DFT results

La3LuCo4Si4 (lanthanum lutetium cobalt silicide) (space group I4mm, No. 107) by r²SCAN (remark: doubtful: the cell and its end members may not have kept one structure) -> energy of mixing from LaCoSi and LuCoSi in the P4/nmm structure 21.66 meV/atom